With r²SCAN ΔSCF on r²SCAN+rVV10 geometries, we obtain for a Cl atom (bonded to Si, and to Hf of the surface) of intact adsorbed SiMe3Cl on non-crystalline HfO2 carrying 6.7 fluorine atoms per nm² of surface (coverage 0.84 per nm²) (remark: not checked against measurements; one small patch, and a learned potential made the glass; the surface is metastable, as it has a lower form) a core-level shift (CLS) of Cl 2p3/2 with respect to Cl bound to Si in the free chlorotrimethylsilane molecule of 0.46 eV, an initial-state part of the Cl 2p3/2 shift (relative to Cl bonded to Si in gaseous SiMe3Cl) of 1.77 eV and a final-state (screening) part of the Cl 2p3/2 shift (relative to Cl bonded to Si in gaseous SiMe3Cl) of -1.31 eV.
Calculations on a Cl atom (in Cl3Si; bonded to Si) of the adsorbed product of the step SiCl4 → SiCl3* + Cl* on adsorbate-free W (110) facet (coverage 0.88 per nm²) with PBEsol ΔSCF on r²SCAN+rVV10 geometries (remark: not checked against measurements; the product may have lower forms; a charge-transfer final state, so the main line may lie higher) yield a Cl 2p3/2 binding energy shift relative to Cl bonded to Si in gas-phase SiCl4 (work function of the adsorbate-free surface added) of -2.74 eV.